Computed values

When the Ir$_5$Sn$_7$(110) surface (I4mm) (top layer half a layer of Sn, then Sn) is calculated with r²SCAN, the outward relaxation of surface Sn atoms relative to the slab center is -0.35 Å.